First-principles data

wurtzite GaN, point defect Cr_Ga, charge 0, spin 3/2, about C1 symmetry, nucleus: Ga with 4 N at 1.95 Å, 3.2 Å from the atom with the most spin by DD-PBE0 on HSE06 geometries -> ⁶⁹Ga quadrupolar coupling constant CQ -1.75 MHz, Voronoi spin population of the atom 0.010 electrons